When an Al atom (bonded to 2 C and Cl, and to O of the surface) of intact adsorbed AlMe2Cl on amorphous Si2N2O terminated with 1.7 NH2, 3.4 OH and 3.4 NH per nm² (coverage 0.85 per nm²) is calculated with r²SCAN+rVV10 (remark: one small patch, and a learned potential made the glass; the surface is metastable, as it has a lower form), the smallest bond length d(Al–C) is 1.95 Å, the longest Al–C bond length is 1.97 Å, the bond length d(Al-Cl) is 2.21 Å, the distance from adsorbate Al to the bonded surface O atom is 1.91 Å and the height along the surface normal, measured from the adsorbate-free slab's topmost heavy atom is 0.6 Å.